Calculated properties

optB88-vdW//rev-vdW-DF2 predicts that the reaction Ni(PF3)* → Ni* + PF3* on Ni-terminated δ-Ni2Si(100) (axes b < a < c) precovered with 8.6 SiCl per nm² (1.05 nm² cell) (remark: this method puts whole depositions too far uphill; the layer rearranges into a higher form than its reference, and a lower one may exist; the layer rearranges into a lower form than its reference; the layer has a lower arrangement that the search missed) has a ΔEr (each adsorbed species calculated separately) of -0.32 eV.